PET-MAD-S 1.6 (machine-learned potential) run on Ga3P2Sb(11-20) surface (P3m1), d_slab = 8.0 Å finished: surface energy = 0.62 J/m2
RPBE run on tiemannite (mercury(II) selenide), (110) facet, d_slab = 11.1 Å (remark: doubtful: it includes the strain energy of another functional's geometry) finished: surface energy = 0.11 J/m2
DFT-PBE run on zinc-blende GaP (F-43m), (110) surface, 3.8 Å film finished: surface energy = 0.57 J/m2; vs lab value: surface energy 1.5 J/m² (single crystal, (110) face, indentation bend fracture)
DFT-PBE run on Zr2SnSiO8(100) surface (I-4m2), d_slab = 6.8 Å finished: surface energy = 0.48 J/m2
PET-OMat-S (machine-learned potential) run on BaSeS (Cc), (010) surface, 7.4 Å film finished: surface energy = 0.51 J/m2
DFT-PBEsol run on Si2CGe(11-20) surface (P3m1), d_slab = 3.4 Å finished: surface energy = 0.49 J/m2
MACE-MPA-0 (machine-learned potential) run on NbWMo (Fmm2), (100) surface, 7.9 Å film finished: surface energy = 3.18 J/m2
DFT (r2SCAN) run on intermetallic IrCoAl2(110) surface (Fm-3m), d_slab = 8.3 Å finished: surface energy = 2.22 J/m2
DFT-PBEsol run on RuAsN(100) surface (Pmn2_1), d_slab = 5.7 Å finished: surface energy = 1.54 J/m2
DFT-PBEsol run on manganese cobalt phosphide MnCoP (Pnma), (010) facet, d_slab = 5.1 Å finished: surface energy = 2.53 J/m2
r2SCAN+D3(BJ) run on 2H-ScCuO2(11-20) surface (P6_3/mmc), d_slab = 8.1 Å finished: surface energy = 1.44 J/m2
PET-MAD-S 1.6 (machine-learned potential) run on BaSi2 (P6/mmm), (11-20) surface, 8.2 Å film finished: surface energy = 0.40 J/m2
MACE-MPA-0 (machine-learned potential) run on O3-potassium chromium disulfide(11-20) surface, d_slab = 7.2 Å finished: surface energy = 0.47 J/m2
DFT-PBEsol run on wurtzite indium monoantimonide(11-20) surface, d_slab = 6.9 Å finished: surface energy = 0.42 J/m2
MACE-MPA-0 (machine-learned potential) run on hexagonal close-packed technetium(10-10) surface, d_slab = 7.1 Å finished: surface energy = 2.70 J/m2
PW91 run on β-trisilicon tetranitride(0001) surface, d_slab = 4.4 Å (remark: doubtful: it includes the strain energy of another functional's geometry) finished: surface energy = 2.84 J/m2; vs lab value: Si3N4 (phase not stated): mean surface energy 1.8 J/m² (clean powder surface)